orthorhombic CrMoFe (Cmmm, #65)
functional: SCAN+rVV10
remark: doubtful
net spin moment: 0.62 μB per atom

monoclinic In<sub>3</sub>Al<sub>2</sub>P<sub>5</sub> (C2, #5)
functional: DFT-r2SCAN
a-axis length: 12.77 angstrom
b-axis length: 5.727 angstrom
c lattice constant: 9.030 angstrom
mass per unit volume: 3.924 g/cc
mean NN distance: 2.422 angstrom
β (conventional cell): 134.8 deg

cubic Pd<sub>2</sub>AgSn (Fm-3m, #225), (110) face, 9.0 Å thick film
functional: rev-vdW-DF2
N(E) within ~0.2 eV of E<sub>F</sub>: 0.452 states/eV per atom

ScGa2N3 (Cmc21), (110) surface, 9.7 Å film
functional: PET-OMat-S (machine-learned potential)
surface energy per unit area: 1.38 J/m²

monoclinic SnGe<sub>8</sub>Si<sub>3</sub> (Cm, #8), neutral Ge<sub>Si</sub> center (next to 3 Ge and 1 Si), relative to the pure elements, supercell of 24 atoms
functional: DFT-HSE06
remark: doubtful: it includes the strain energy of another functional's geometry
energy of formation: -0.03 eV

chalcopyrite magnesium germanium arsenide, Mo<sub>Ge</sub> center, on 1 of 8 sublattice sites
functional: PET-OMat-S (machine-learned potential)
substitutional energy: 1.54 eV

rhombohedral MgScS<sub>2</sub> (R-3m, #166), (10-10) face, 10.4 Å thick film
functional: DFT-r2SCAN
surface energy per unit area: 1.01 J/m²

rhombohedral InGaZnO<sub>4</sub> (IGZO) (R3m, #160), (11-20) face, 8.3 Å thick film
functional: HSE06+D3(BJ)
EA: 4.16 eV

Pt10GeSi4 (C2/m)
functional: SevenNet-l3i5 (machine-learned potential)
volume per atom: 16.2 Å3/atom

hexagonal Ca<sub>3</sub>PdAl<sub>3</sub>Ge<sub>2</sub> (P-62m, #189)
functional: DFT-PBEsol
remark: doubtful
N(E) within ~0.2 eV of E<sub>F</sub>: 0.399 states/eV per atom

monoclinic LaCuO<sub>3</sub> (P2<sub>1</sub>/c, #14), (001) face, 12.5 Å thick film
functional: DFT-PBEsol
EA: 4.00 eV

tetragonal Ag<sub>2</sub>Al (P4/nmm, #129)
functional: r²SCAN+rVV10
volume per atom: 16.5 Å3/atom

Fr2Na3Br5 (C2/m)
functional: DFT-PBEsol
computed widest band gap in the vicinity of the Fermi level: 3.696 eV
computed highest occupied to lowest unoccupied eigenvalue gap: 3.696 eV

Hf5SSe9 (P3m1), neutral Se-on-S antisite, 60-atom cell
functional: RS-DDH
computed widest band gap in the vicinity of the Fermi level: 1.028 eV
computed highest occupied to lowest unoccupied eigenvalue gap: 1.028 eV

monoclinic HfTi<sub>3</sub>O<sub>8</sub> (Cm, #8), neutral Va<sub>Ti</sub> center (site 2 of 3), simulation box of 36 atoms
functional: DFT-PBEsol
total magnetization of the cell: 4 μB
maximum site-projected spin moment: 0.820 μB

monoclinic Mg<sub>3</sub>Pb<sub>3</sub>S<sub>4</sub>Se<sub>2</sub> (C2, #5)
functional: DFT-HSE06
computed widest band gap in the vicinity of the Fermi level: 1.826 eV
computed highest occupied to lowest unoccupied eigenvalue gap: 1.826 eV

tetragonal Hf<sub>5</sub>Te<sub>4</sub> (I4/m, #87), Mo<sub>Hf</sub> center (12-fold site), on 1 of 15 sublattice sites
functional: DFT-PBEsol
N(E) within ~0.4 eV of E<sub>F</sub>: 0.494 states/eV per atom

MgAgInSe3 (Cm)
functional: DFT-PBEsol
volume per atom: 26.9 Å3/atom

hexagonal Hf<sub>2</sub>S (dihafnium sulfide) (P6<sub>3</sub>/mmc, #194), (10-11) face, 11.2 Å thick film
functional: TASK
N(E) within ~0.2 eV of E<sub>F</sub>: 0.465 states/eV per atom

tetragonal CdAs<sub>2</sub> (cadmium diarsenide) (I4<sub>1</sub>22, #98), In<sub>As</sub> center, on 1 of 16 sublattice sites
functional: SCAN+rVV10
total magnetization of the cell: 0.015 μB
maximum site-projected spin moment: 0.000 μB

monoclinic PtSeTe (C2/m, #12)
functional: r²SCAN+D3(BJ)
a-axis length: 12.45 angstrom
b-axis length: 3.894 angstrom
c lattice constant: 12.40 angstrom
β (conventional cell): 114.2 deg

trigonal AsSeCl (P3m1, #156)
functional: r²SCAN+D3(BJ)
volume per atom: 23.9 Å3/atom

orthorhombic Sc<sub>3</sub>Cu (Pnma, #62), (010) face, 4.3 Å thick film
functional: DFT-HSE06
computed VBM–CBM gap: 0.00 eV

tetragonal Mg<sub>3</sub>Ir<sub>2</sub>Ag (P4/mmm, #123), (110) face, 6.7 Å thick film
functional: DFT-r2SCAN
surface energy per unit area: 1.66 J/m²

tetragonal BeSiSb<sub>2</sub> (I-42d, #122)
functional: DFT-PBEsol
remark: doubtful
mean clamped-ion dielectric constant: 13.89
long-wavelength refractive index n<sub>∞</sub> averaged over polarisation directions: 3.727

Mn2As, (110) film, about 8 Å thick, with Cu for the outermost Mn
functional: HISS
N(E) within ~0.2 eV of E<sub>F</sub>: 0.170 states/eV per atom
spin polarization near the Fermi level: 71.43 %
maximum site-projected spin moment: 4.157 μB

ZrO2 (P42/nmc), Rh substituting for Zr, 1 in 16
functional: HSEsol
computed widest band gap in the vicinity of the Fermi level: 2.313 eV
computed highest occupied to lowest unoccupied eigenvalue gap: 2.313 eV
total magnetization of the cell: 1 μB
maximum site-projected spin moment: 0.634 μB
lab value: undoped ZrO2 (tetragonal, P42/nmc): band gap 5.8 eV

trigonal NbVC (P3m1, #156), P<sub>C</sub> center (next to 6 V), on 1 of 12 sublattice sites
functional: SOGGA11
N(E) within ~0.4 eV of E<sub>F</sub>: 0.644 states/eV per atom

rhombohedral Ge<sub>2</sub>Se<sub>3</sub> (R-3m, #166), Sb<sub>Se</sub> center (6-fold site), on 1 of 21 sublattice sites
functional: DFT-HSE06
remark: doubtful: it includes the strain energy of another functional's geometry
substitutional energy: 0.50 eV

monoclinic PtPd<sub>2</sub>Te<sub>4</sub>Se<sub>2</sub> (Cm, #8), S<sub>Se</sub> center (next to 3 Pd), on 1 of 6 sublattice sites
functional: DFT-r2SCAN
remark: doubtful: the average over energy may be far from the value at the Fermi level itself, and can even change the other way
N(E) within ~0.4 eV of E<sub>F</sub>: 0.365 states/eV per atom

tetragonal CsAuC<sub>2</sub> (P4/mmm, #123), N<sub>C</sub> center, on 1 of 32 sublattice sites
functional: DFT-r2SCAN
a-axis length: 4.775 angstrom
c lattice constant: 5.181 angstrom
avg. dopant–NN distance: 1.177 angstrom
atomic volume change ΔΩ/Ω<sub>0</sub>: -0.659 %

tetragonal RuPd<sub>2</sub>NiGe<sub>2</sub> (P4<sub>2</sub>/nmc, #137), (100) face, 7.3 Å thick film
functional: DFT-PBEsol
surface energy per unit area: 1.70 J/m²